First-principles data

formula & space group & system & theory & remark & density of states within about 0.2 eV of the Fermi level [states/eV per atom] \\
\hline
tetragonal HfZrAg$_2$ & P4mm & (110) surface plane, film thickness 4.8 Å & v2-sregTM & - & 1.189 \\
orthorhombic SrAg$_2$InGa & Imm2 & - & rMS-RPBEl & - & 0.460 \\
rhombohedral TaW$_6$ & R-3 & (10-10) surface plane, film thickness 6.8 Å & PBEsol & - & 0.907 \\
tetragonal TiAgAl$_2$ & I-4m2 & (100) surface plane, film thickness 9.7 Å & PBEsol+SOC & - & 0.969 \\
cubic MgRhPdZn & F-43m & (110) surface plane, film thickness 8.6 Å & MVS & doubtful & 0.252 \\
Sc2IrCoGa4 & Amm2 & (010) surface, 6.1 Å film & BLYP & - & 0.829 \\
orthorhombic ScPtIn$_2$ & Cmcm & - & r²SCAN & - & 0.411 \\
hexagonal TiCu$_2$ & P6/mmm & (10-10) surface plane, film thickness 14.5 Å & mTASK & - & 0.664 \\